First-principles data

Calculations on an In atom (bonded to 5 O; to 6 O without the defect; 3.75 Å from the defect) at an O vacancy holding two H (charge +2; as one H on metal and a hydroxyl; the missing O was bonded to 2 In and 1 Zn; nearest metals Zn at 1.9 Å, In at 2.3 Å, In at 2.5 Å, Zn at 2.7 Å and In at 3.4 Å) in amorphous In-Zn oxide (In:Zn = 5:1) with r²SCAN (remark: such values missed their lab check, which had only other elements; a learned potential made the glass) yield a quadrupole coupling C_Q of ¹¹⁵In of 189 MHz and a field-gradient asymmetry η of 0.23. With LAK on r²SCAN geometries, we obtain for an In atom (bonded to 6 O; to 5 O without the defect; 3.44 Å from the defect) at an O vacancy holding two H (charge 0; as two H on metals; the missing O was bonded to 3 In; nearest metals In at 2.2 Å, In at 2.3 Å, In at 2.4 Å, In at 3.2 Å and In at 3.2 Å) in In2O3 with an amorphous structure (remark: such values missed their lab check, which had only other elements; a learned potential made the glass) a quadrupole coupling C_Q of ¹¹⁵In of 250 MHz. With HSE06 on r²SCAN geometries, we obtain for an In atom (bonded to 5 O at 2.10 to 2.18 Å) in non-crystalline In–Ga–Zn oxide with [In]:[Ga]:[Zn] = 2:1:2 (undefected host, quenched structure no. 7) (remark: such values missed their lab check, which had only other elements; a learned potential made the glass) a quadrupole coupling C_Q of ¹¹⁵In of 167 MHz. Calculations on an In atom (bonded to 5 O; 3.42 Å from the defect) at an O vacancy holding two H (charge +2; as one H on metal and a hydroxyl; the missing O was bonded to 1 In and 2 Ga; nearest metals Ga at 1.9 Å, Ga at 2.2 Å, In at 2.8 Å, In at 3.4 Å and In at 3.5 Å) in amorphous In-Ga-Zn oxide (In:Ga:Zn = 3:1:1) with r²SCAN (remark: such values missed their lab check, which had only other elements; a learned potential made the glass) yield a quadrupole coupling C_Q of ¹¹⁵In of 176 MHz and a field-gradient asymmetry η of 0.63. With r²SCAN, we obtain for an In atom (bonded to 5 O at 2.08 to 2.30 Å) in non-crystalline In–Ga–Zn oxide with [In]:[Ga]:[Zn] = 4:1:1 (undefected host, quenched structure no. 6) (remark: such values missed their lab check, which had only other elements; a learned potential made the glass) a quadrupole coupling C_Q of ¹¹⁵In of 215 MHz and a field-gradient asymmetry η of 0.56. With HSE06 on r²SCAN geometries, we obtain for an In atom (bonded to 7 O at 2.06 to 2.52 Å) in amorphous In-Ga oxide (In:Ga = 2:1) (defect-free, quenched sample 7) (remark: such values missed their lab check, which had only other elements; a learned potential made the glass) a quadrupole coupling C_Q of ¹¹⁵In of -171 MHz. Calculations on an In atom (bonded to 5 O at 2.06 to 2.22 Å) in non-crystalline In–Ga–Zn oxide with [In]:[Ga]:[Zn] = 2:3:1 (undefected host, quenched structure no. 4) with r²SCAN (remark: such values missed their lab check, which had only other elements; a learned potential made the glass; the sign means little, as η is near 1) yield a quadrupole coupling C_Q of ¹¹⁵In of 137 MHz and a field-gradient asymmetry η of 0.94. Calculations on an In atom (bonded to 4 O and 1 H; to 5 O without the defect; 2.12 Å from the defect) at an O vacancy holding one H (charge +1; as H on metal; the missing O was bonded to 2 In and 1 Ga; nearest metals Ga at 1.7 Å, In at 2.2 Å, In at 2.3 Å, Ga at 3.0 Å and Zn at 3.1 Å) in underdense amorphous InGaZnO4 of density 4.75 g/cm³ with HSE06 on r²SCAN geometries (remark: such values missed their lab check, which had only other elements; a learned potential made the glass) yield a quadrupole coupling C_Q of ¹¹⁵In of 248 MHz. With LAK on r²SCAN geometries, we obtain for an In atom (bonded to 6 O; 3.79 Å from the defect) at an O vacancy (charge 0; the missing O was bonded to 2 In and 2 Ga; nearest metals Ga at 1.7 Å, In at 2.3 Å, Ga at 2.4 Å, In at 2.5 Å and Ga at 3.5 Å) in amorphous indium-gallium oxide (3:1 In:Ga) (remark: such values missed their lab check, which had only other elements; a learned potential made the glass; the structure isn't a minimum in HSE06; it may ionize in a larger cell) a quadrupole coupling C_Q of ¹¹⁵In of 65 MHz. With r²SCAN, we obtain for an In atom (with a share of the trapped electrons; neighbours O at 2.16, 2.16, 2.22 and 2.35 Å; nearest metal Ga at 2.66 Å; 5.17 Å from the defect) at interstitial H (charge -1; as a hydroxyl; nearest metals Ga at 2.5 Å, In at 2.7 Å, Ga at 2.7 Å, Ga at 2.9 Å and Ga at 2.9 Å) in amorphous indium-gallium oxide (1:5 In:Ga) (remark: such values missed their lab check, which had only other elements; a learned potential made the glass; metals trap two of the electrons, and in HSE06 such forms are almost never as stable as charge +1; the sign means little, as η is near 1) a quadrupole coupling C_Q of ¹¹⁵In of 316 MHz and a field-gradient asymmetry η of 0.86. With HSE06 on r²SCAN geometries, we obtain for an In atom (bonded to 6 O; 3.64 Å from the defect) at an O vacancy (charge +2; the missing O was bonded to 3 In; nearest metals In at 1.9 Å, In at 2.2 Å, In at 2.5 Å, In at 3.0 Å and In at 3.2 Å) in amorphous indium-zinc oxide (2:1 In:Zn) (remark: such values missed their lab check, which had only other elements; a learned potential made the glass) a quadrupole coupling C_Q of ¹¹⁵In of 145 MHz. Calculations on an In atom (bonded to 5 O; to 6 O without the defect; 2.66 Å from the defect) at an O vacancy (charge +2; the missing O was bonded to 4 In; nearest metals In at 2.1 Å, In at 2.4 Å, In at 2.4 Å, In at 2.7 Å and In at 3.6 Å) in amorphous In-Ga-Zn oxide (In:Ga:Zn = 10:1:1) with LAK on r²SCAN geometries (remark: such values missed their lab check, which had only other elements; a learned potential made the glass) yield a quadrupole coupling C_Q of ¹¹⁵In of -304 MHz.